rhombohedral ZnHfO3 in R-3, No. 148, (0001) surface by the study of adsorption in HSE06+D4 (starting from r2SCAN's structures) => adsorption energy of F by HSE06+D4 2.48 eV